gas-phase dissociation Mo(NtBu)H2 → Mo(NtBu)H + H | ωB97M-V//ωB97X-D3(BJ) (remark: not checked against measurements) | D_0: 2.84 eV
gas-phase dissociation MoCpH(CO) → MoH(CO) + Cp | r²SCAN-D4//ωB97X-D3(BJ) (remark: not checked against measurements) | D_0: 3.82 eV
dissociation of MoHF2 into MoF2 and H in the gas phase | r²SCAN-D4//ωB97X-D3(BJ) (remark: not checked against measurements) | D_0: 2.65 eV
loss of CF3 from SiH3(CF3) to give SiH3 in the gas phase | ωB97M-V//ωB97X-D3(BJ) (remark: not checked against measurements) | D_0: 3.72 eV
the gas-phase dissociation MoO2(NEtMe) → MoO2 + NEtMe | r²SCAN-D4//ωB97X-D3(BJ) (remark: not checked against measurements) | D_0: 3.78 eV
the gas-phase dissociation GeH3(OSiMe3) → GeH2(OSiMe3) + H | B2GP-PLYP-D3(BJ)//ωB97X-D3(BJ) (remark: not checked against measurements) | D_0: 3.46 eV
gas-phase dissociation MoCp2(OMe) → MoCp(OMe) + Cp | ωB97M-V//ωB97X-D3(BJ) (remark: not checked against measurements) | D_0: 3.23 eV
gas-phase dissociation SiH(OMe) → SiH + OCH3 | B2GP-PLYP-D3(BJ)//ωB97X-D3(BJ) (remark: not checked against measurements) | D_0: 4.63 eV
dissociation of SbHCl2 into SbCl2 and H in the gas phase | CCSD(T)//ωB97X-D3(BJ) (remark: not checked against measurements) | D_0: 2.61 eV
gas-phase dissociation Me2S2 → CH3SSCH2 + H, parent molecule: dimethyl disulfide | ωB97M-V//ωB97X-D3(BJ) (remark: not checked against measurements) | D_0: 4.04 eV
the gas-phase dissociation ZrCl(OH)2 → ZrCl(OH) + OH | CCSD(T)//ωB97X-D3(BJ) (remark: not checked against measurements; a ground state's spin is unsure) | D_0: 5.77 eV
dissociation of ReO2Cl2 into ReOCl2 and O in the gas phase | PBE0-D3(BJ)//ωB97X-D3(BJ) (remark: not checked against measurements) | D_0: 5.63 eV